DFT results

Calculations on Mn on the Ga site complexed with a missing N atom in wurtzite gallium nitride (space group P63mc, hexagonal) (charge +3, spin 2, about Cs symmetry, nucleus: Ga with 4 N at 1.92 to 1.95 Å, 3.26 Å from the atom with the most spin, mean of 2 alike) with r2SCAN on HSE06 geometries (remark: the isotropic part lacks core polarization; in a test radical the isotropic part was over 25% off the all-electron value) yield a ⁶⁹Ga isotropic hyperfine coupling of 21.1 MHz and an axial hyperfine coupling constant b of ⁶⁹Ga (with A∥ = a + 2b) of 1.48 MHz.